Computed values

L10 MnPd (space group P4/mmm) was studied in r2SCAN, where its density equals 9.12 g cm⁻³, its formation energy with respect to competing phases equals -79 meV atom⁻¹, its cohesive energy (E_coh) equals 4.21 eV per atom and its total DOS at the Fermi energy equals 0.11 per eV per atom.

Within r2SCAN, Ni5Cu2Zn6 (space group I-43m) is found to have a density of 8.65 g cm⁻³, a formation energy with respect to competing phases of 94 meV atom⁻¹, a cohesive energy (E_coh) of 3.19 eV per atom and a total DOS at the Fermi energy of 0.43 per eV per atom.

LiAlO2 (space group I-42d) was studied in r2SCAN, where its density equals 2.72 g cm⁻³, its formation energy with respect to competing phases equals 30 meV atom⁻¹ and its cohesive energy (E_coh) equals 5.65 eV per atom. Measurements on LiAlO2 (γ, P41212) find a density of 2.615 g/cm³.

ZrSb2O7 (space group C2/c) was studied in r2SCAN, where its density equals 6.23 g cm⁻³, its formation energy with respect to competing phases equals 32 meV atom⁻¹ and its cohesive energy (E_coh) equals 5.15 eV per atom.

ZnBeSe2 (space group Pmn2_1) was studied in r2SCAN, where its density equals 4.86 g cm⁻³ and its cohesive energy (E_coh) equals 3.45 eV per atom.

La8Ni3CoO16 (space group C2/m) was studied in r2SCAN+U, where its density equals 6.92 g cm⁻³ and its formation energy with respect to competing phases equals 10 meV atom⁻¹.

Within r2SCAN+D4, rhombohedral Sb2Se3 is found to have a density of 5.83 g cm⁻³. In the lab, Sb2Se3 (orthorhombic, Pnma) shows a density of 5.81 g/cm³.

Within r2SCAN+rVV10, SrScZn3 (space group R-3m) is found to have a density of 4.69 g cm⁻³, a formation energy with respect to competing phases of 10 meV atom⁻¹, a cohesive energy (E_coh) of 2.58 eV per atom and a total DOS at the Fermi energy of 0.61 per eV per atom.

Within r2SCAN, Co5Zn2GaSi2 (space group P4mm) is found to have a density of 8.28 g cm⁻³, a formation energy with respect to competing phases of 16 meV atom⁻¹, a cohesive energy (E_coh) of 4.11 eV per atom and a total DOS at the Fermi energy of 0.30 per eV per atom.

Pb4HfTi3O12 (space group R3m) was studied in HSE06, where its density equals 8.58 g cm⁻³ and its formation energy with respect to competing phases equals 31 meV atom⁻¹.

Within r2SCAN, Cu9Sb3BTe12 (space group R3) is found to have a density of 6.09 g cm⁻³, a formation energy with respect to competing phases of 37 meV atom⁻¹, a cohesive energy (E_coh) of 3.10 eV per atom and a total DOS at the Fermi energy of 0.35 per eV per atom.

CuGa5Se4 (space group I-4) was studied in r2SCAN+rVV10, where its density equals 4.95 g cm⁻³, its formation energy with respect to competing phases equals 238 meV atom⁻¹ and its cohesive energy (E_coh) equals 3.34 eV per atom.

Hf3Ta2Si3 (space group P6_3/mcm) was studied in r2SCAN, where its density equals 11.77 g cm⁻³, its formation energy with respect to competing phases equals 24 meV atom⁻¹, its cohesive energy (E_coh) equals 6.91 eV per atom and its total DOS at the Fermi energy equals 0.51 per eV per atom.

Ti16Ge8O47Se (space group P1) (no spin) was studied in HSE06, where its density equals 2.55 g cm⁻³.

BaSrCeO4 (space group Pnma) was studied in r2SCAN, where its density equals 5.88 g cm⁻³, its formation energy with respect to competing phases equals 52 meV atom⁻¹ and its cohesive energy (E_coh) equals 5.99 eV per atom.

Within r2SCAN+rVV10, PbTiSnO6 (space group Pca2_1) is found to have a density of 7.39 g cm⁻³, a formation energy with respect to competing phases of 14 meV atom⁻¹ and a cohesive energy (E_coh) of 5.28 eV per atom.

MnAlBO4 (space group Pnma) was studied in r2SCAN+U, where its density equals 4.00 g cm⁻³ and its formation energy with respect to competing phases equals -1 meV atom⁻¹.

Ni2Pt3 (space group I4/mmm) was studied in r2SCAN, where its density equals 17.19 g cm⁻³, its formation energy with respect to competing phases equals 3 meV atom⁻¹, its cohesive energy (E_coh) equals 5.39 eV per atom and its total DOS at the Fermi energy equals 0.89 per eV per atom.

As2S11 (space group P1) was studied in r2SCAN+D4, where its density equals 2.46 g cm⁻³ and its formation energy with respect to competing phases equals 14 meV atom⁻¹.

Lu2Mn2O7 (space group Fd-3m) was studied in r2SCAN, where its density equals 8.08 g cm⁻³, its formation energy with respect to competing phases equals -81 meV atom⁻¹ and its cohesive energy (E_coh) equals 6.11 eV per atom.

Within r2SCAN+rVV10, Cs2CaF4 (space group I4/mmm) is found to have a density of 4.33 g cm⁻³, a formation energy with respect to competing phases of -1 meV atom⁻¹ and a cohesive energy (E_coh) of 4.59 eV per atom.

Within r2SCAN, Hf2Mo3N6 (space group P6_3/mcm) is found to have a density of 9.88 g cm⁻³, a cohesive energy (E_coh) of 6.36 eV per atom and a total DOS at the Fermi energy of 0.433 per eV per atom.

Ca12Al14O33 (space group I-4) was studied in r2SCAN, where its density equals 2.69 g cm⁻³, its formation energy with respect to competing phases equals 17 meV atom⁻¹ and its cohesive energy (E_coh) equals 6.16 eV per atom. Experimentally, Ca12Al14O33 (mayenite, I-43d) has a density of 2.68 g/cm³ (calculated from X-ray cell).

CaLu2ZrS6 (space group C2/c) was studied in r2SCAN+rVV10, where its density equals 4.59 g cm⁻³, its formation energy with respect to competing phases equals 12 meV atom⁻¹ and its cohesive energy (E_coh) equals 5.79 eV per atom.